formula  system  method  remark  result
bare, unpassivated (100) MgO  Si atom (bonded to 3 Cl and Si, and to O of the surface) of intact adsorbed Si2Cl6, areal coverage of 0.71 per square nanometer  r²SCAN ΔSCF on r²SCAN+rVV10 geometries  its lab check passed, but had no case like this; a bond of the surface opens  E_B(Si 2p3/2) (adsorbate-free surface E_vac = 0, calibrated to one experimental line) 107.15 eV
the aqueous cleavage of the Si-O bond of SiF2-O in the ring SiF2O(SiH2O)4 (a cluster model of SiO2) by H3PO4  3 further explicit waters, etchant at 1 mol/L, associative path  LC-ωPBE-D3(BJ)/SMD//B3LYP-D4  this method missed its lab check; the change with temperature is unreliable  log10 of the Eyring rate constant per bond (s⁻¹) at 80 °C and 1 M etchant 4.0; log10 of the Eyring rate constant per bond (s⁻¹) at 160 °C and 1 M etchant 3.6